First-principles data

monoclinic Ti3Rh6FeCo2 (space group C2/m)
functional: r²SCAN
remark: not the ground state; doubtful: it relaxed to a cell whose proportions differ from the given one's by over 8%
alloy formation enthalpy from the P4/mmm parent compounds TiRh2Co and TiRh2Fe: -3.292 meV atom⁻¹
Poisson's ratio from the Hill-averaged bulk and shear moduli: 0.327
polycrystalline longitudinal elastic wave velocity vl: 5.873 km s⁻¹
shear sound speed (polycrystalline): 2.976 km s⁻¹
elastic Debye temperature θD: 415.3 K